Computed values

DFT-r2SCAN predicts that AuGe2PdY in No. 119 has a mass per unit volume of 9.45 g cm⁻³, an energy relative to the most stable decomposition products of 46 meV atom⁻¹, a cohesive energy per atom of 4.55 eV per atom and a density of states at the Fermi level of 0.32 per eV per atom. DFT-r2SCAN predicts that Hf6Ta2Ni2Al9 in P-6m2 has a formation energy of -0.48 eV per atom. r²SCAN+rVV10 gives F6Ni2Sr in No. 162 a theoretical smallest direct gap of 3.41 eV. optB86b-vdW predicts that Cu2Br3Cl in P1 has a formation energy of -0.40 eV per atom. DFT-r2SCAN predicts that AuNa3Te in No. 129 has a mass per unit volume of 4.68 g cm⁻³, an energy relative to the most stable decomposition products of 63 meV atom⁻¹, a cohesive energy per atom of 2.54 eV per atom and a density of states at the Fermi level of 0.00 per eV per atom. r²SCAN+rVV10 predicts that F3LiV in No. 70 has a maximum local magnetic moment of 2.20 μB, a magnetisation μ0M of 0.00 T and a min(E_non-FM) − EFM of -100 meV per magnetic atom. r²SCAN+rVV10 gives Ca5I2Se4 in No. 160 a mass per unit volume of 3.96 g cm⁻³, an energy relative to the most stable decomposition products of 27 meV atom⁻¹ and a cohesive energy per atom of 4.43 eV per atom. a learned potential, quasi-harmonic to first order, on a structure that the potential relaxed and DFT didn't gives C6Cl8Mg3Na2 in No. 164 an average linear thermal expansion coefficient at 300 K (machine-learning potential) of 16.4 ppm/K, an average Grüneisen parameter at 300 K from a machine-learning potential of 0.88, a thermal pressure coefficient αK_T at 300 K (MLIP) of 1.44 MPa/K, a lattice thermal expansion coefficient (1/a)(da/dT) at 300 K with an ML potential of 3.8 ppm/K, an αb (300 K, MLIP) of 3.8 ppm/K and a thermal expansion coefficient along the c axis at 300 K from a machine-learned potential of 41.5 ppm/K. DFT-r2SCAN gives AlAuSc in No. 189 a formation energy of -0.82 eV per atom. PBEsol+DMFT at 600 K, paramagnetic predicts that LaNbO3 in No. 62 (double counting: following, kelvin: 600) has a DMFT gap in the paramagnetic phase of 0.0 eV, a correlation-induced mass enhancement calculated with DMFT of 1.7, a γ_DMFT per f.u. of 13.3 mJ/(mol K²), a largest dynamically screened local magnetic moment along a single axis in the paramagnetic phase (DMFT) of 0.7 μB and a largest unscreened (instantaneous) local moment along one axis within DMFT of 1.68 μB. r²SCAN+U gives Ba2NiWO6 in I4/mmm (no spin) a formation energy of -2.46 eV per atom. r²SCAN+rVV10 gives F5RbTc in No. 123 a magnetic moment per atom of 0.00 μB/atom.